{"formula": "Mo(110)/w-Al0.67Sc0.33N(0001)/Mo(110) capacitor in short circuit", "case": "8 cation planes thick, ordered alloy with zigzag chains of the rarer cation, bcc Mo strained to fit the film, single domain, with 1/3 F added for each outermost cation at its top interface, polarized away from the top interface, at the interface that the polarization points away from", "xc": "r2SCAN+rVV10", "remark": "not checked against measurements; an interface reacted", "N(film)–Mo(electrode) contacts per unit interface area [per nm²]": 22.9, "d_min(N_film–Mo_electrode) [angstrom]": 2.06, "⟨d⟩ of N(film)–Mo(electrode) contacts [angstrom]": 2.25, "Al(film)–Mo(electrode) contacts per unit interface area [per nm²]": 12.1, "d_min(Al_film–Mo_electrode) [angstrom]": 2.67, "⟨d⟩ of Al(film)–Mo(electrode) contacts [angstrom]": 2.96}